{"compound": "Rh-for-Ta substitution in amorphous TaB2", "system": "mean over sites", "method": "r²SCAN", "remark": "not checked against measurements; a learned potential made the glass; some hops differ from the host atom's; sites were chosen for an easy hop of the host's atom", "E_bind to an adjacent Ta vacancy (> 0 for attraction) [eV]": -0.08, "vacancy-assisted diffusion activation energy measured from the Ta self-diffusion value (difference of migration barriers, less the binding to the vacancy) [eV]": -1.22}
{"compound": "third transition state in the aqueous cleavage of the Si-N bond of Si(NH2)2F-NHSiH3 (a cluster model of silicon nitride) by acetic acid", "system": "3 further explicit waters, etchant at 1 mol/L, associative path; at this point: 2 H transfers", "method": "B3LYP-D4/C-PCM", "Si–N(leaving group) distance [Å]": 1.729, "imaginary frequency magnitude [cm^-1]": 129}